DFT results

Compound & Symmetry & System & Method & Result & measured \\
\hline
Co2Al5 & P63/mmc & Si substituting for Al (next to 10 Al and 3 Co), 1 in 20 & DFT-r2SCAN & cell length a 7.579 Å; c 7.509 Å; mean distance between the dopant and its 13 nearest neighbours 2.769 Å; ΔV_atom/V_atom -0.430 % & - \\
rock-salt ZrN & Fm-3m & Ti substituting for Zr, 1 in 16 & DFT-PBEsol & cell length a 4.534 Å; mean distance between the dopant and its 6 nearest neighbours 2.222 Å; ΔV_atom/V_atom -1.152 % & - \\
MgZn2O3 & R3 & Cl substituting for O (site 3 of 4), 8.33% Cl & DFT-r2SCAN & cell length a 5.745 Å; c 15.83 Å; mean distance between the dopant and its 4 nearest neighbours 2.482 Å; ΔV_atom/V_atom 6.130 % & - \\
NiCu2 & Immm & - & DFT-r2SCAN & cell length a 2.497 Å; lattice constant b 3.534 Å; c 7.499 Å; crystal density 9.323 g/cc; average distance from each atom to its closest neighbor 2.486 Å; separation of the closest pair of atoms 2.482 Å & - \\
hexagonal NbSiC2 & P63mc & tantalum-for-niobium substitution, substitution level 1/8 & DFT-PBEsol & cell length a 3.186 Å; c 11.04 Å; mean distance between the dopant and its 4 nearest neighbours 2.067 Å; ΔV_atom/V_atom 0.072 % & - \\
D023 ZrAl3 & I4/mmm & Sn substituting for Al (site 1 of 3), 1 in 30 & DFT-PBEsol & cell length a 3.996 Å; c 17.25 Å; mean distance between the dopant and its 12 nearest neighbours 2.937 Å; ΔV_atom/V_atom 0.928 % & - \\
tetragonal InGaBi2 & P-4m2 & - & DFT (LDA) & cell length a 4.685 Å; c 4.901 Å; crystal density 9.301 g/cc; average distance from each atom to its closest neighbor 3.006 Å; separation of the closest pair of atoms 3.006 Å & - \\
MoP & P3m1 & S substituting for P, under -0.8% of biaxial strain in the (0001) plane, 1 in 18 & DFT-PBE & cell length a 3.215 Å; c 3.208 Å; mean distance between the dopant and its 6 nearest neighbours 2.451 Å; ΔV_atom/V_atom -0.093 % & - \\
rhombohedral Sc4IrCuZn2 & R-3m & - & DFT-r2SCAN & cell length a 4.629 Å; c 22.67 Å & - \\
tetragonal Ca4P2O & I4/mmm & nitrogen-for-oxygen substitution, substitution level 1/5 & DFT-PBE & cell length a 4.527 Å; c 15.03 Å; mean distance between the dopant and its 4 nearest neighbours 2.266 Å; ΔV_atom/V_atom 0.615 % & - \\
trigonal TaMoN2 & P-3m1 & carbon-for-nitrogen substitution, dopant: C, 12.5% & DFT-PBE & cell length a 2.909 Å; c 5.779 Å; mean distance between the dopant and its 6 nearest neighbours 2.198 Å; ΔV_atom/V_atom 0.738 % & - \\
infinite-layer CaCuO2 & - & - & DFT-PBE & cell length a 3.877 Å; c 3.201 Å & a = 3.85, c = 3.16 Å (tetragonal) \\